First-principles data

formula, space group, theory, result
ScBeP, "I4_1md, tetragonal", r²SCAN, magnetic moment 0.0 μB/atom
Mg2MnPt3, "P4/mmm, tetragonal", r²SCAN, formation energy -0.8 eV/atom
Ba2Cu2PdO5, Cmmm, r²SCAN, formation energy -1.6 eV/atom
CaMn4O8, "Cm, monoclinic", r²SCAN+U, density 4.48 g/cm³; energy above competing phases 7 meV/atom